Relaxed structures from a DFT study of Si on C's site near the interface of nitrided SiO2 on the polar faces of 4H-SiC

They can include metastable forms and reference structures, such as a clean host or a free molecule. Learned potentials proposed many of the starting structures, and made any amorphous part.

A periodic cell (C82H3N13O62Si123, charge +3, net moment 1 μB), relaxed in r2SCAN:
283
Lattice="11.0972 0 0 -0.4268 11.089 0 -0.4669 -0.38 26.8402" pbc="T T T"
C 7.969 0.683 0.534
C 2.016 2.042 0.698
C 3.274 7.277 0.709
C 0.192 7.936 0.702
C 10.118 2.918 0.779
C 1.208 5.039 0.843
C 6.34 6.494 0.757
N 5 1.354 0.909
N 8.372 8.767 0.878
N 5.402 9.544 0.852
N 2.445 10.226 0.929
N 10.535 10.95 0.883
N 7.091 3.584 0.962
N 4.191 4.262 0.961
N 9.248 5.804 1
Si 7.098 9.987 1.226
Si 1.571 0.304 1.328
Si 9.72 1.115 1.278
Si 6.674 1.879 1.334
Si 3.752 2.565 1.332
Si 5.026 7.832 1.257
Si 1.985 8.533 1.331
Si 10.039 9.273 1.286
Si 4.136 10.735 1.332
Si 0.755 3.31 1.397
Si 8.773 4.112 1.408
Si 5.84 4.753 1.417
Si 2.941 5.491 1.4
Si 8.049 7.057 1.386
Si -0.161 6.228 1.453
C 1.58 0.352 3.228
C 9.685 1.108 3.195
C 6.711 1.829 3.23
C 3.716 2.562 3.239
C 4.999 7.746 3.18
C 1.992 8.475 3.227
C 10.125 9.217 3.204
C 7.132 10.003 3.167
C 4.146 10.706 3.228
C 0.747 3.306 3.273
C 8.836 4.06 3.283
C 5.861 4.798 3.289
C 2.885 5.534 3.276
C -0.115 6.257 3.307
C 7.988 7.031 3.265
Si 6.28 0.111 3.846
Si 6.708 8.271 3.824
Si 3.717 8.979 3.828
Si 0.724 9.717 3.845
Si 8.839 10.463 3.816
Si 3.29 0.839 3.854
Si 0.303 1.575 3.85
Si 8.411 2.325 3.859
Si 5.43 3.059 3.869
Si 2.458 3.796 3.876
Si 10.552 4.53 3.893
Si 7.566 5.301 3.89
Si 4.589 6.033 3.869
Si 1.596 6.756 3.875
Si 9.697 7.511 3.877
C 6.716 8.251 5.74
C 3.73 8.97 5.744
C 8.847 10.452 5.736
C 6.289 0.105 5.763
C 3.303 0.833 5.761
C 0.313 1.569 5.759
C 8.425 2.317 5.766
C 5.444 3.058 5.769
C 2.461 3.791 5.771
C 10.565 4.53 5.784
C 7.58 5.291 5.78
C 4.596 6.027 5.768
C 1.603 6.753 5.774
C 9.707 7.503 5.774
C 0.739 9.707 5.753
Si 1.599 0.336 6.359
Si 9.703 1.079 6.358
Si 6.72 1.827 6.377
Si 3.74 2.555 6.364
Si 0.752 3.293 6.364
Si 8.852 4.047 6.369
Si 5.877 4.789 6.37
Si 2.89 5.518 6.36
Si -0.109 6.265 6.365
Si 7.997 7.018 6.372
Si 5.021 7.751 6.356
Si 2.024 8.48 6.356
Si 10.129 9.227 6.361
Si 7.144 9.964 6.362
Si 4.156 10.692 6.365
C 1.614 0.325 8.274
C 9.712 1.073 8.264
C 6.728 1.827 8.289
C 3.754 2.546 8.262
C 0.76 3.284 8.265
C 8.86 4.047 8.262
C 5.891 4.783 8.271
C 2.901 5.503 8.257
C -0.105 6.263 8.264
C 8.007 7.012 8.284
C 5.034 7.742 8.257
C 2.033 8.469 8.267
C 10.139 9.225 8.271
C 7.151 9.957 8.277
C 4.163 10.683 8.29
Si 10.129 2.806 8.842
Si 1.18 5.027 8.839
Si 3.332 7.235 8.831
Si 8.002 0.59 8.885
Si 5.025 1.319 8.9
Si 2.056 2.046 8.86
Si 7.168 3.555 8.899
Si 4.198 4.264 8.858
Si 9.286 5.768 8.882
Si 6.303 6.51 8.891
Si 0.317 7.988 8.865
Si 8.437 8.736 8.898
Si 5.448 9.456 8.894
Si 2.461 10.179 8.894
Si -0.522 10.942 8.879
C 10.133 2.8 10.729
C 1.186 5.024 10.736
C 3.355 7.201 10.718
C -0.082 -0.137 10.807
C 7.997 0.589 10.802
C 5.03 1.304 10.823
C 2.074 2.026 10.77
C 7.196 3.56 10.829
C 4.232 4.243 10.754
C 9.293 5.769 10.794
C 6.311 6.513 10.818
C 0.305 7.987 10.79
C 8.448 8.748 10.818
C 5.444 9.446 10.82
C 2.466 10.133 10.88
Si 0.756 3.271 11.222
Si 9.703 1.092 11.339
Si 2.935 5.461 11.257
Si 2.043 8.342 11.333
Si 1.631 0.315 11.407
Si 6.734 1.841 11.424
Si 3.769 2.552 11.408
Si 8.923 4.049 11.431
Si 5.919 4.783 11.421
Si -0.107 6.257 11.381
Si 8.024 7.017 11.409
Si 5.015 7.724 11.411
Si 10.152 9.247 11.436
Si 7.143 9.958 11.424
Si 4.18 10.671 11.448
C 0.766 3.246 13.069
C 2.959 5.455 13.089
C 9.696 1.107 13.274
C 6.74 1.879 13.31
C 3.767 2.597 13.335
C -0.035 6.36 13.292
C 8.035 7.048 13.292
C 7.108 9.979 13.329
C 9.026 4.081 13.394
C 5.975 4.818 13.397
C 4.936 7.723 13.386
C 10.157 9.306 13.369
C 4.138 10.686 13.369
C 1.637 0.367 13.487
Si 0.308 1.589 13.537
Si 1.793 6.937 13.498
Si 2.385 3.793 13.77
Si 4.585 5.94 13.834
Si 8.465 2.381 13.93
Si -0.194 4.584 13.933
Si 7.742 5.328 13.939
Si 9.727 7.591 13.943
Si 8.789 10.508 13.937
Si 6.285 0.159 13.967
Si 3.372 0.903 14.006
Si 5.482 3.116 13.987
Si 6.719 8.244 13.96
Si 3.706 8.994 14.021
Si 0.695 9.774 14.17
C 1.405 4.405 15.278
H 6.682 8.214 15.441
Si 2.326 5.967 15.536
O 3.636 0.987 15.629
O 8.456 2.181 15.558
O 8.034 5.418 15.551
O 4.098 5.604 15.576
O 3.4 8.883 15.613
O 8.535 10.739 15.555
N 6.3 0.45 15.701
N 9.545 7.755 15.658
N 5.351 3.144 15.752
N 0.692 9.366 15.857
H 1.214 3.749 16.13
Si 7.935 0.769 16.222
Si 5.045 1.49 16.333
Si 9.011 6.328 16.468
Si 2.104 8.634 16.597
Si 4.917 4.489 16.747
N 1.9 6.915 16.823
Si 10.379 8.799 16.769
O 10.39 5.517 16.87
O 5.988 5.4 17.515
Si 0.492 6.344 17.644
O 8.175 6.848 17.706
O 7.888 0.917 17.785
O 9.664 9.83 17.782
O 4.857 1.568 17.935
O 3.865 3.954 17.858
O -0.171 7.794 17.928
O 2.377 9.266 18.011
Si 6.831 6.435 18.489
O 5.967 7.781 18.664
O 0.512 0.532 18.764
Si 3.995 2.635 18.855
O 0.954 5.623 18.985
O 2.526 2.074 19.164
Si 10.059 10.531 19.211
Si 7.659 0.483 19.337
O 6.101 10.398 19.388
Si 2.463 9.088 19.628
O 9.11 -0.015 19.797
Si 1.726 0.84 19.808
O 7.395 5.789 19.843
Si 5.574 8.897 19.781
O 3.987 8.77 19.99
O 7.409 1.849 20.149
O 2.233 10.623 20.074
O 4.715 2.943 20.241
O 1.454 7.921 20.16
O 10.044 6.443 20.311
Si 0.592 6.517 20.314
O -0.398 9.821 20.551
Si 8.716 5.613 20.805
O 8.921 3.994 20.917
O 6.242 8.434 21.163
O 1.063 1.044 21.279
Si 7.937 2.783 21.391
O 1.141 5.732 21.576
Si 5.142 2.723 21.801
Si 0.096 10.693 21.873
O 6.576 3.455 21.986
O 7.485 10.491 22.104
O 5.416 1.168 22.168
O 8.387 6.233 22.232
O 8.685 1.855 22.491
Si 6.541 9.251 22.521
O 3.953 3.236 22.756
O 1.229 9.952 22.764
O 10.405 -0.119 22.857
Si 8.884 0.325 23.001
Si 1.245 5.825 23.17
O 5.21 9.857 23.195
Si 5.214 0.292 23.52
Si 7.615 6.691 23.547
O 2.319 6.967 23.528
O 7.26 8.257 23.531
O 1.769 4.406 23.688
O 6.282 5.784 23.667
O 3.645 0.303 23.804
O -0.185 6.179 23.796
Si 3.153 3.694 24.085
Si 1.998 10.404 24.126
O 8.498 -0.017 24.547
O 6.057 0.886 24.793
O 8.537 6.554 24.845
O 4.562 7.366 24.834
O 4.144 4.714 24.851
Si 5.24 5.891 24.878
Si 2.969 7.598 24.851
O 2.582 9.141 24.922
O 1.452 0.142 25.105
O 2.653 2.519 25.076
Si 10.022 6.061 25.138
O -0.07 2.188 25.187
O 8.235 2.347 25.337
Si 7.53 0.863 25.507
O 9.902 4.47 25.461
Si 1.399 1.661 25.661
Si 9.699 2.902 25.798
O 2.437 6.769 26.147
O -0.352 7.142 26.145
O 6.138 5.829 26.215
H 0.775 4.67 26.591

A periodic cell (C82H3N13O62Si123, charge -1, net moment 1 μB), relaxed in r2SCAN:
283
Lattice="11.0972 0 0 -0.4268 11.089 0 -0.4669 -0.38 26.8402" pbc="T T T"
C 7.993 0.698 0.538
C 2.034 2.057 0.71
C 3.295 7.289 0.699
C 0.217 7.946 0.693
C 10.137 2.937 0.794
C 6.348 6.511 0.757
N 5.015 1.371 0.919
C 1.225 5.054 0.857
N 8.387 8.78 0.883
N 5.417 9.559 0.862
N 2.461 10.243 0.936
N 10.554 10.965 0.892
N 7.105 3.603 0.969
N 4.205 4.279 0.967
N 9.261 5.819 1.004
Si 9.738 1.13 1.304
Si 5.038 7.848 1.285
Si 2.005 8.547 1.34
Si 10.057 9.284 1.3
Si 7.115 10.001 1.252
Si 1.587 0.319 1.357
Si 6.691 1.897 1.351
Si 3.768 2.583 1.36
Si 0.773 3.329 1.423
Si 8.787 4.13 1.433
Si 5.853 4.771 1.438
Si 2.956 5.51 1.423
Si 8.06 7.07 1.403
Si 4.151 10.751 1.361
Si -0.147 6.245 1.468
C 1.592 0.37 3.244
C 9.697 1.125 3.205
C 6.725 1.847 3.237
C 5.008 7.764 3.197
C 2.006 8.49 3.23
C 10.14 9.231 3.208
C 7.144 10.02 3.179
C 4.157 10.724 3.245
C 3.727 2.583 3.253
C 0.76 3.326 3.286
C 8.845 4.08 3.296
C 5.87 4.819 3.3
C 2.897 5.556 3.289
C -0.104 6.278 3.314
C 7.995 7.048 3.275
Si 8.852 10.479 3.844
Si 6.293 0.13 3.876
Si 3.302 0.861 3.889
Si 0.314 1.597 3.881
Si 8.422 2.343 3.889
Si 5.441 3.079 3.898
Si 2.469 3.82 3.912
Si 10.562 4.552 3.921
Si 7.572 5.319 3.923
Si 4.598 6.053 3.906
Si 1.607 6.777 3.909
Si 9.706 7.529 3.905
Si 6.715 8.288 3.861
Si 3.726 8.997 3.865
Si 0.737 9.73 3.875
C 8.855 10.468 5.746
C 6.299 0.124 5.771
C 3.309 0.86 5.779
C 0.318 1.597 5.768
C 8.432 2.337 5.777
C 5.452 3.078 5.782
C 2.468 3.821 5.792
C 10.568 4.556 5.794
C 7.578 5.312 5.799
C 4.599 6.049 5.789
C 1.608 6.777 5.794
C 9.709 7.525 5.787
C 6.715 8.268 5.766
C 3.731 8.99 5.768
C 0.746 9.725 5.768
Si 1.598 0.361 6.394
Si 9.71 1.096 6.394
Si 6.728 1.844 6.414
Si 3.748 2.586 6.412
Si 0.756 3.323 6.407
Si 8.854 4.07 6.406
Si 5.872 4.808 6.42
Si 2.896 5.549 6.419
Si -0.107 6.288 6.408
Si 8.002 7.037 6.42
Si 5.014 7.769 6.418
Si 2.028 8.5 6.423
Si 10.136 9.248 6.409
Si 7.15 9.984 6.406
Si 4.165 10.717 6.405
C 1.603 0.357 8.264
C 9.715 1.087 8.268
C 6.731 1.843 8.298
C 3.759 2.586 8.285
C 0.76 3.325 8.281
C 8.854 4.071 8.273
C 5.873 4.8 8.3
C 2.902 5.546 8.295
C -0.107 6.289 8.277
C 8.012 7.029 8.307
C 5.018 7.759 8.306
C 2.027 8.5 8.318
C 10.139 9.249 8.293
C 7.154 9.975 8.296
C 4.172 10.713 8.29
Si -0.09 -0.123 8.944
Si 8.012 0.61 8.934
Si 5.024 1.346 8.941
Si 2.057 2.067 8.891
Si 10.121 2.819 8.868
Si 7.159 3.572 8.932
Si 1.188 5.079 8.9
Si 9.3 5.784 8.935
Si 6.305 6.523 8.938
Si 0.299 8.004 8.942
Si 5.446 9.479 8.944
Si 2.46 10.242 8.93
Si 4.171 4.307 8.953
Si 3.312 7.263 8.961
Si 8.443 8.757 8.952
C 2.069 2.057 10.741
C 10.117 2.812 10.71
C -0.08 -0.116 10.845
C 8.015 0.608 10.823
C 5.025 1.337 10.835
C 7.172 3.569 10.819
C 1.196 5.087 10.76
C 9.316 5.772 10.832
C 6.319 6.51 10.818
C 0.28 7.998 10.834
C 8.453 8.759 10.847
C 5.445 9.46 10.838
C 2.461 10.26 10.812
C 4.178 4.304 10.856
C 3.305 7.258 10.882
Si 0.76 3.311 11.168
Si 9.734 1.121 11.445
Si 6.733 1.847 11.443
Si 8.9 4.034 11.439
Si 8.037 7.016 11.435
Si 1.981 8.549 11.369
Si 1.613 0.386 11.538
Si 3.73 2.566 11.469
Si 5.902 4.791 11.474
Si 2.873 5.513 11.512
Si -0.08 6.253 11.521
Si 5.041 7.721 11.482
Si 10.161 9.275 11.539
Si 7.15 9.975 11.46
Si 4.174 10.693 11.484
C 0.75 3.295 12.889
C 9.734 1.145 13.332
C 6.727 1.863 13.31
C 8.93 4.004 13.349
C 8.087 6.995 13.286
C 7.13 9.98 13.338
C 3.732 2.537 13.372
C 5.955 4.776 13.383
C 2.896 5.392 13.439
C 5.156 7.623 13.36
C 4.22 10.69 13.387
C 1.605 0.437 13.464
C -0.111 6.17 13.5
C 10.133 9.296 13.455
Si 1.967 8.571 13.605
Si 0.377 1.786 13.93
Si 8.435 2.329 13.923
Si 2.251 3.644 13.888
Si -0.358 4.325 13.911
Si 7.71 5.281 13.922
Si 6.299 0.159 13.952
Si 3.333 0.811 14.012
Si 5.45 3.084 13.987
Si 4.625 5.913 14.04
Si 9.728 7.554 13.989
Si 6.824 8.199 13.95
Si 4.062 8.916 14.049
Si 8.8 10.535 13.971
Si 1.601 6.482 14.223
Si 0.205 10.229 14.788
C 0.761 3.265 15.209
N 1.61 9.333 15.169
H 6.782 8.199 15.427
O 7.973 5.366 15.55
O 3.612 0.941 15.649
O 8.394 2.185 15.569
O 8.431 10.704 15.598
N 6.277 0.416 15.701
O 4.628 5.667 15.687
N 9.421 7.73 15.676
O 4.034 8.589 15.686
N 5.372 3.081 15.757
N 1.779 6.66 15.98
Si 7.884 0.77 16.209
Si 2.504 8.281 16.209
Si 5.025 1.449 16.295
H 0.756 3.253 16.299
Si 8.988 6.271 16.435
Si 5.018 4.475 16.731
O 10.404 5.501 16.746
Si 10.225 8.934 16.672
Si 0.611 6.391 17.212
O 0.078 7.894 17.583
O 7.89 0.908 17.79
O 3.887 3.924 17.811
O 6.098 5.142 17.763
O 8.237 6.678 17.779
O 2.628 8.52 17.787
O 4.868 1.505 17.918
O 9.412 9.521 18.011
Si 6.87 6.329 18.536
O 0.324 0.423 18.671
Si 3.938 2.581 18.728
O 1.11 5.788 18.656
O 5.996 7.689 18.68
O 2.442 1.986 18.906
Si 9.926 10.414 19.242
Si 7.628 0.46 19.304
Si 2.51 8.885 19.337
O 6.107 10.343 19.375
Si 1.691 0.702 19.499
O 2.167 10.457 19.451
Si 5.578 8.837 19.742
O 9.064 0.023 19.88
O 7.401 5.839 19.98
O 3.987 8.763 19.977
O 7.319 1.817 20.131
Si 0.652 6.475 20.064
O 1.439 7.917 20.095
O 4.535 2.799 20.213
O 10.109 6.306 20.166
O -0.457 9.777 20.595
Si 8.78 5.573 20.779
O 8.899 3.94 20.9
O 1.286 0.894 21.075
O 6.233 8.425 21.161
Si 7.861 2.764 21.34
O 1.169 5.724 21.409
Si 5.08 2.64 21.72
Si 0.15 10.703 21.802
O 6.483 3.441 21.892
O 7.584 10.423 22.146
O 5.425 1.108 22.153
O 8.557 6.184 22.251
O 8.573 1.86 22.491
Si 6.589 9.213 22.509
O 3.939 3.134 22.742
O 10.496 0.098 22.777
O 1.24 9.972 22.764
Si 8.933 0.356 22.979
Si 1.271 5.814 23.009
O 5.288 9.836 23.235
Si 5.266 0.266 23.524
Si 7.708 6.641 23.521
O 2.338 6.939 23.455
O 7.305 8.193 23.498
O 1.797 4.396 23.55
O 6.379 5.726 23.671
O -0.121 6.159 23.743
O 3.703 0.259 23.856
Si 3.155 3.684 24.029
Si 2.018 10.39 24.128
O 8.593 0.024 24.548
O 4.582 7.342 24.706
O 6.122 0.884 24.778
O 4.171 4.705 24.766
Si 5.277 5.878 24.831
O 8.614 6.549 24.838
Si 2.984 7.553 24.792
O 2.559 9.088 24.897
O 1.494 0.145 25.116
O 2.632 2.555 25.065
Si 10.108 6.062 25.105
O -0.059 2.17 25.204
O 8.263 2.374 25.349
Si 7.588 0.873 25.507
O 9.972 4.474 25.453
Si 1.417 1.663 25.678
Si 9.729 2.916 25.819
O 2.518 6.734 26.12
O -0.288 7.148 26.123
O 6.116 5.856 26.205
H 0.8 4.683 26.607

A periodic cell (C82H3N13O62Si123, charge -1, net moment 1 μB), relaxed in r2SCAN:
283
Lattice="11.0972 0 0 -0.4268 11.089 0 -0.4669 -0.38 26.8402" pbc="T T T"
C 7.992 0.698 0.537
C 2.03 2.057 0.712
C 3.295 7.286 0.697
C 0.215 7.948 0.69
C 10.135 2.94 0.791
C 6.348 6.516 0.757
N 5.013 1.379 0.912
C 1.223 5.055 0.855
N 8.381 8.787 0.881
N 5.411 9.563 0.853
N 2.457 10.247 0.934
N 10.55 10.969 0.893
N 7.099 3.606 0.96
N 4.2 4.284 0.967
N 9.26 5.822 0.997
Si 7.106 10.01 1.246
Si 9.732 1.139 1.302
Si 6.692 1.898 1.35
Si 5.034 7.854 1.276
Si 2.003 8.548 1.331
Si 10.054 9.287 1.294
Si 1.583 0.321 1.36
Si 3.765 2.585 1.356
Si 0.768 3.331 1.417
Si 8.783 4.129 1.428
Si 5.851 4.776 1.431
Si 2.95 5.514 1.423
Si 8.06 7.077 1.4
Si 4.15 10.758 1.358
Si -0.148 6.246 1.466
C 1.588 0.377 3.244
C 9.691 1.131 3.205
C 6.718 1.857 3.238
C 3.723 2.588 3.25
C 5.004 7.771 3.192
C 2.002 8.496 3.225
C 10.135 9.236 3.204
C 7.139 10.029 3.175
C 4.154 10.731 3.243
C 0.755 3.331 3.283
C 8.84 4.086 3.293
C 5.867 4.826 3.295
C 2.892 5.561 3.288
C -0.11 6.285 3.314
C 7.989 7.054 3.271
Si 6.716 8.296 3.849
Si 8.85 10.484 3.836
Si 6.289 0.139 3.862
Si 3.299 0.867 3.878
Si 0.309 1.598 3.873
Si 8.417 2.352 3.874
Si 5.436 3.088 3.891
Si 2.465 3.824 3.902
Si 10.555 4.558 3.909
Si 7.569 5.327 3.911
Si 4.596 6.058 3.895
Si 1.601 6.784 3.892
Si 9.698 7.536 3.894
Si 3.721 9.005 3.851
Si 0.731 9.739 3.863
C 8.851 10.48 5.742
C 6.296 0.134 5.768
C 3.307 0.869 5.776
C 0.314 1.605 5.766
C 8.428 2.347 5.774
C 5.448 3.09 5.783
C 2.463 3.825 5.785
C 10.564 4.561 5.789
C 7.574 5.321 5.796
C 4.597 6.059 5.783
C 1.605 6.784 5.785
C 9.705 7.533 5.782
C 6.716 8.28 5.758
C 3.73 8.999 5.761
C 0.743 9.732 5.762
Si 1.594 0.37 6.379
Si 9.706 1.107 6.383
Si 6.724 1.856 6.403
Si 3.743 2.595 6.402
Si 0.751 3.33 6.396
Si 8.849 4.079 6.395
Si 5.868 4.821 6.412
Si 2.892 5.553 6.395
Si -0.112 6.295 6.389
Si 7.997 7.047 6.408
Si 5.018 7.781 6.397
Si 2.025 8.508 6.402
Si 10.129 9.259 6.39
Si 7.146 9.995 6.393
Si 4.163 10.726 6.391
C 1.595 0.371 8.26
C 9.707 1.103 8.269
C 6.724 1.861 8.298
C 3.75 2.598 8.286
C 0.753 3.336 8.284
C 8.845 4.085 8.272
C 5.865 4.821 8.306
C 2.896 5.549 8.272
C -0.117 6.296 8.264
C 8.002 7.044 8.307
C 5.023 7.777 8.288
C 2.024 8.508 8.307
C 10.128 9.266 8.283
C 7.144 9.993 8.296
C 4.167 10.727 8.287
Si -0.099 -0.108 8.926
Si 8.003 0.627 8.927
Si 5.018 1.362 8.932
Si 2.049 2.08 8.883
Si 10.111 2.836 8.862
Si 7.148 3.591 8.927
Si 4.162 4.322 8.943
Si 1.183 5.094 8.881
Si 9.287 5.801 8.925
Si 6.295 6.546 8.94
Si 3.329 7.259 8.91
Si 0.283 8.014 8.902
Si 8.429 8.773 8.935
Si 5.437 9.493 8.937
Si 2.455 10.257 8.908
C 10.105 2.836 10.714
C -0.091 -0.097 10.844
C 8.006 0.633 10.827
C 5.016 1.361 10.832
C 2.058 2.07 10.75
C 7.155 3.598 10.822
C 1.187 5.108 10.75
C 9.296 5.796 10.832
C 6.302 6.547 10.844
C 3.337 7.239 10.801
C 0.258 8.008 10.791
C 8.434 8.783 10.838
C 5.431 9.484 10.847
C 2.453 10.264 10.805
C 4.165 4.322 10.859
Si 0.749 3.337 11.154
Si 2.01 8.491 11.218
Si 9.723 1.147 11.438
Si 6.721 1.876 11.438
Si 8.881 4.06 11.434
Si 8.023 7.046 11.442
Si 1.607 0.396 11.509
Si 3.723 2.588 11.463
Si 5.885 4.822 11.477
Si 2.863 5.536 11.496
Si -0.096 6.274 11.492
Si 5.013 7.755 11.502
Si 10.139 9.283 11.49
Si 7.136 10.003 11.455
Si 4.16 10.722 11.473
C 0.744 3.341 12.88
C 9.733 1.177 13.339
C 6.713 1.902 13.31
C 8.055 7.05 13.311
C 7.116 10.02 13.344
C 3.715 2.587 13.373
C 8.908 4.041 13.354
C 5.929 4.828 13.396
C 5.069 7.707 13.448
Si 1.962 8.47 13.375
C 10.078 9.332 13.428
C 4.198 10.75 13.381
C 1.584 0.488 13.534
C 2.869 5.435 13.456
C -0.137 6.207 13.474
Si 6.293 0.197 13.947
Si 0.353 1.868 13.913
Si 8.421 2.364 13.926
Si 2.241 3.695 13.89
Si -0.384 4.37 13.896
Si 7.687 5.326 13.927
Si 3.353 0.885 14.022
Si 5.44 3.127 13.99
Si 9.716 7.577 13.991
Si 6.778 8.256 13.979
Si 8.789 10.567 13.953
Si 4.588 5.956 14.071
Si 3.917 9.034 14.076
Si 1.55 6.503 14.248
Si 0.591 9.919 14.24
C 0.738 3.312 15.203
O 7.965 5.433 15.55
H 6.794 8.272 15.461
O 8.404 2.203 15.573
O 8.559 10.747 15.597
N 6.321 0.422 15.699
O 3.649 0.967 15.655
O 4.587 5.691 15.718
N 9.546 7.738 15.713
O 3.577 8.919 15.701
N 5.387 3.106 15.758
N 1.631 6.707 16
N 0.728 9.441 15.968
Si 7.938 0.77 16.207
Si 5.072 1.468 16.302
H 0.72 3.283 16.292
Si 2.153 8.395 16.332
Si 8.993 6.289 16.461
Si 5.018 4.49 16.743
O 10.339 5.399 16.797
Si -0.63 8.734 16.793
Si 0.587 6.209 17.294
O 7.927 0.879 17.788
O 3.906 3.922 17.828
O 6.12 5.149 17.75
O 8.206 6.764 17.764
O -0.007 7.638 17.829
O 4.927 1.521 17.923
O 2.561 8.353 17.883
O 9.684 9.634 17.893
Si 6.866 6.342 18.542
O 1.146 5.609 18.71
O 5.945 7.668 18.701
O 0.289 0.602 18.8
Si 3.991 2.582 18.751
O 2.514 1.958 18.944
Si 9.99 10.46 19.243
Si 7.616 0.401 19.29
O 6.043 10.333 19.335
Si 2.465 8.825 19.404
O 2.077 10.395 19.401
Si 1.721 0.713 19.557
O 9.01 -0.177 19.831
Si 5.54 8.832 19.756
O 7.426 5.82 19.959
O 3.953 8.773 20.026
O 7.37 1.751 20.142
Si 0.671 6.366 20.099
O 4.595 2.81 20.224
O 10.128 6.228 20.173
O 1.438 7.819 20.172
O -0.395 9.8 20.58
Si 8.788 5.524 20.783
O 8.904 3.894 20.881
O 1.397 0.866 21.153
O 6.24 8.436 21.151
Si 7.888 2.713 21.351
O 1.175 5.614 21.442
Si 5.099 2.624 21.746
Si 0.2 10.68 21.833
O 6.518 3.395 21.911
O 5.419 1.083 22.155
O 8.556 6.135 22.248
O 7.598 10.412 22.162
O 8.62 1.83 22.497
Si 6.602 9.199 22.514
O 3.95 3.132 22.747
O 10.519 0.063 22.775
O 1.26 9.915 22.792
Si 8.96 0.327 23.005
Si 1.275 5.775 23.04
O 5.3 9.813 23.239
Si 5.275 0.242 23.534
Si 7.713 6.607 23.52
O 2.333 6.921 23.451
O 7.32 8.161 23.476
O 1.808 4.374 23.612
O 6.384 5.697 23.668
O -0.123 6.14 23.745
O 3.714 0.229 23.867
Si 3.173 3.656 24.058
Si 2.032 10.361 24.157
O 8.615 0 24.567
O 4.583 7.312 24.678
O 6.143 0.869 24.768
O 4.198 4.669 24.788
Si 5.287 5.857 24.835
O 8.617 6.531 24.835
Si 2.988 7.524 24.792
O 2.576 9.061 24.919
O 1.495 0.125 25.119
O 2.655 2.51 25.07
Si 10.11 6.049 25.114
O -0.052 2.154 25.194
O 8.275 2.359 25.336
O 9.977 4.461 25.447
Si 7.603 0.86 25.518
Si 1.419 1.645 25.686
Si 9.738 2.904 25.82
O 2.526 6.703 26.116
O -0.288 7.146 26.118
O 6.129 5.868 26.202
H 0.802 4.684 26.605
